[r2SCAN] MoPt in Pmma, (001) surface, ending in Pt over Mo: direction-averaged surface stress (tensile positive) = 1.6 N/m
[r2SCAN with HSE06 band edges] zircon-type ScAsO4, substitutional Si on the As site (Si_{As}) (remark: further charges may be stable): spectral width of the emission at T = 300 K (e⁻ capture, initial q = 0) = 0.71 eV
[r2SCAN+rVV10 with HSE06 band edges] Zn2In2S5 in R3m, S vacancy, site 3a at 0 0 0.95, in the growth that favours it most (remark: further charges may be stable; The perfect crystal gains by a distortion that a defect or a carrier set off in another calculation, so it is probably unstable at 0 K, and these numbers are for the undistorted form): formation energy in the +2 charge state with the Fermi level at the valence band maximum = 1.08 eV, formation energy in the +1 charge state with the Fermi level at the valence band maximum = 1.51 eV, formation energy in the 0 charge state with the Fermi level at the valence band maximum = 1.56 eV
[r2SCAN with HSE06 band edges] Al2CaO4 in #11, Al interstitial (Al_{i}), defect formation energy minimized over growth conditions: defect formation enthalpy with the Fermi energy at midgap = 3.47 eV